{"formula": "Ni6GaAl5", "sg": "Cmmm", "case": "neutral Ga-on-Ni antisite (next to 6 Al and 2 Ga), 36-atom cell", "xc": "r2SCAN", "mean outward shift of the defect site's first shell of neighbours [Å]": 0.104, "largest shift of a host atom [Å]": 0.123}
{"formula": "Ni₃Sb", "sg": "Pm3̄m, cubic", "xc": "revTPSS", "density of states within about 0.4 eV of the Fermi level [states/eV per atom]": 0.780}
{"formula": "MnFe2Al", "sg": "I4/mmm", "xc": "HSE06", "calculated widest gap near the Fermi level [eV]": 0.270, "calculated gap between filled and empty levels [eV]": 0.270, "largest spin moment on one atom [μB]": 3.196}
{"formula": "ScLuS₃", "sg": "Pnma, orthorhombic", "xc": "r2SCAN", "formation energy [eV per atom]": -2.14}
{"formula": "MgCd₂Se₃", "sg": "C2/m, monoclinic", "xc": "HSE06", "calculated smallest direct gap [eV]": 0.841}
{"formula": "Sr₂UCu₂S₅", "sg": "C2/m, monoclinic", "xc": "PBEsol+SOC", "magnetic moment [μB per atom]": 0.17}
{"formula": "BaZnP", "case": "(010) surface slab, thickness: approx. 12 Å, indexing: ordered cell, substitution: Hg for outermost Zn", "xc": "HSEsol", "ionization energy [eV]": 3.68}
{"formula": "NbV₃O₈", "sg": "C2/m, monoclinic", "xc": "r²SCAN-L", "magnetic moment [μB per atom]": 0.33}
{"formula": "AgInSeTe", "sg": "R3m, rhombohedral", "xc": "LDA", "remark": "doubtful: it includes the strain energy of another functional's geometry", "formation energy [eV per atom]": -0.20}
{"formula": "D024 TiPt3", "sg": "P63/mmc", "case": "Cd substituting for Pt (site 2 of 2), 2.78% Cd", "xc": "r2SCAN", "lattice constant a [Å]": 5.555, "lattice constant c [Å]": 9.084, "mean distance from the doped site to its 12 nearest neighbours [Å]": 2.821, "change in volume per atom [%]": 0.570}
{"formula": "GdRu₂B₂", "sg": "Fddd, orthorhombic", "case": "(001) surface, 9.7-Å-thick slab", "xc": "HSE06", "work function [eV]": 3.40}
{"formula": "Sc₆InGa", "sg": "P4/mmm, tetragonal", "case": "neutral point defect V(Sc) (next to 4 In and 8 Sc), 32 atoms per supercell, pure elements as reference", "xc": "PBEsol", "formation energy [eV]": 1.54}
{"formula": "CsSnF₃", "sg": "Pnma, orthorhombic", "case": "(010) surface, 4.5-Å-thick slab", "xc": "HSE06", "electron affinity [eV]": 0.84}
{"formula": "La₃RhIn₃Si₂", "sg": "P31m, trigonal", "xc": "AM05", "density of states within about 0.4 eV of the Fermi level [states/eV per atom]": 0.472}
{"formula": "Ba₃Sr", "case": "(001) surface slab, ~14 Å thick ({110} of the parent cubic lattice), outermost Ba replaced by Hg", "xc": "PBEsol+D3", "work function [eV]": 2.76}
{"formula": "Ni₂AsSe₂", "sg": "P6₃/mmc, hexagonal", "xc": "rev-vdW-DF2", "calculated band gap [eV]": 0.00}